Compound & System & Functional & Remark & Dissociation energy at 0 K [eV] \\
\hline
the gas-phase dissociation Ge(iPr)Cl3⁺ → GeCl3 + iPr⁺ & - & ωB97M-V//ωB97X-D3(BJ) & not checked against measurements & 0.65 \\
gas-phase dissociation GeMe(OMe)2⁺ → GeMe(OMe) + OCH3⁺ (rearranged) & - & ωB97M-V//ωB97X-D3(BJ) & not checked against measurements & 2.63 \\
gas-phase dissociation MoO(Me-amd)2⁺ → Mo(Me-amd)2⁺ + O & Me-amd: N,N'-dimethylacetamidinato & ωB97M-V//ωB97X-D3(BJ) & not checked against measurements & 6.64 \\
gas-phase dissociation Si(NMe2)2(OMe)⁺ → Si(NMe2)2⁺ + OCH3 & - & ωB97M-V//ωB97X-D3(BJ) & not checked against measurements & 5.12 \\
gas-phase dissociation Ir(Me-amd)(CO)⁻ (rearranged) → Ir(CO) + Me-amd⁻ & Me-amd: N,N'-dimethylacetamidinato & ωB97M-V//ωB97X-D3(BJ) & not checked against measurements & 3.08 \\
FeOBr⁺ → FeBr⁺ + O (gas phase) & - & ωB97M-V//ωB97X-D3(BJ) & not checked against measurements; unsure, as CCSD(T) disagrees; the double hybrid and the other functionals disagree & 1.88 \\
gas-phase dissociation B(SMe)3⁺ → B(SMe)2⁺ + SMe & - & ωB97M-V//ωB97X-D3(BJ) & not checked against measurements & 1.86 \\
neutral loss of ScCl2 from rearranged gaseous ScHCl2⁺ yielding H⁺ & - & ωB97M-V//ωB97X-D3(BJ) & not checked against measurements; unsure, as CCSD(T) disagrees & 7.30 \\
gas-phase dissociation Mg(NH2)(OiPr)⁺ → Mg(NH2)⁺ + OiPr & - & ωB97M-V//ωB97X-D3(BJ) & not checked against measurements & 2.55 \\
the gas-phase dissociation GaCl(NH2)2⁻ → GaCl(NH2)⁻ + NH2 & - & ωB97M-V//ωB97X-D3(BJ) & not checked against measurements & 1.83 \\
the gas-phase dissociation Hf(MeCp)2Me⁻ → Hf(MeCp)2⁻ + CH3 & - & ωB97M-V//ωB97X-D3(BJ) & not checked against measurements & 3.40 \\
gas-phase reaction AlCl2(NCO)⁻ → AlCl2 + NCO⁻ & - & ωB97M-V//ωB97X-D3(BJ) & not checked against measurements & 2.99 \\